| crystal | system | theory | remark | dissociation energy at 0 K [eV] |
|---|---|---|---|---|
| gas-phase dissociation SiMe(OH)3⁺ → Si(OH)3⁺ + CH3 | - | ωB97M-V//ωB97X-D3(BJ) | not checked against measurements | 0.88 |
| the gas-phase dissociation AcOnBu⁻ (in loosely held pieces) → CH3CH2CH2CH2O + CH3CO⁻ | parent molecule: butyl acetate | ωB97M-V//ωB97X-D3(BJ) | not checked against measurements; the ion is at best metastable | 3.56 |
| dissociation of H3PO3⁺ into HOPHO⁺ and OH in the gas phase | parent molecule: phosphonic acid | ωB97M-V//ωB97X-D3(BJ) | not checked against measurements | 2.66 |
| loss of Cl⁺ from gas-phase ZrCl2(NH2)2⁺ leaving neutral ZrCl(NH2)2 | - | ωB97M-V//ωB97X-D3(BJ) | not checked against measurements | 8.90 |